DFT results

Crystal  Symmetry  Case  Theory  Remark  E_surf [J/m^2]
Ra3BiN  Pm-3m  (110) surface plane, alternative termination  r2SCAN+rVV10  -  0.83
TaO(AsO4)  Pnma  (210) surface plane  r2SCAN  -  1.06
PaSi  Cmcm  (010) surface plane  r2SCAN  -  1.51
ThGa2  P6/mmm  (11-21) surface plane  PBE  -  1.32
ThSn  Fm-3m  (100) surface  PBE  -  0.73
MgPt2Au  P4/nmm  (103) surface  r2SCAN  -  1.33
Ru2Si  Pnma  (001) surface plane  r2SCAN  -  2.47
Li3YSb2  P-3m1  (0001) surface plane, alternative termination  r2SCAN+rVV10  -  0.78
La4In3Te  Pm-3m  (100) surface plane  r2SCAN  -  0.57
HfZr2  Cm  (11-1) surface plane  r2SCAN  -  2.07
Ra2Pd3Tl  Cm  (10-3) surface plane  r2SCAN  -  0.57
Nb3Os2CuSn3  Cc  (22-1) surface plane  r2SCAN  may be polar  2.04
LaYNi4  F-43m  (311) surface plane, ISPIN = 1  r2SCAN+rVV10  -  1.58
RbNaPd4P4  Amm2  (100) surface plane  r2SCAN  -  0.34
In3SnBr5  P2_1/m  (001) surface plane  r2SCAN+rVV10  -  0.09
LiYPtPb  F-43m  (111) surface plane  r2SCAN  may be polar  1.13